Simulation summary

Q: What does BEEF-vdW give for LaV2Si2C (space group P4/mmm)?
A: The volume is 16 A^3/atom.

Task: estimate the GGA-PBEsol result for SrCaAu2 (space group Fm-3m).
Answer: elastic Debye temperature θ_D 171.2 K

Task: estimate the r²SCAN result for Pt3Pd (space group I4/mmm) (biaxial ε_∥ = +3%, (001) plane) (remark: doubtful).
Answer: strain energy E_s 10.77 meV atom⁻¹

Q: What does r²SCAN+D3(BJ)-ATM give for LuGe2TaO8 (space group I-4) (remark: doubtful)?
A: The orientationally averaged effective hole mass (harmonic average) is 3.506 mₑ.

Task: estimate the r²SCAN result for Li2SnGeSe3S (space group Cm) (+0.8% biaxial strain in the (100) plane).
Answer: strain energy E_s 0.687 meV atom⁻¹ and average in-plane normal stress (+ tensile, − compressive) 0.565 GPa

Q: What does RPA@r²SCAN give for Hf3Al4B2 (space group R32) (remark: doubtful: the cell and its end members may not have kept one structure)?
A: The energy of mixing ΔE_mix (reference states: HfB2 and HfAl2, both in space group P6/mmm) is 364.7 meV atom⁻¹.

Task: estimate the GGA-PBEsol result for Cs3Au2Cl (space group Immm).
Answer: compression modulus 11 GPa

Q: What does PBEsol+DMFT give for Ti2SiAsTe2 (space group P-4m2)?
A: The largest local d moment surviving at long times in the paramagnet is 0.110 Bohr magnetons, the maximum instantaneous local moment of a d shell is 1.613 Bohr magnetons and the quasiparticle mass renormalisation is 1.140.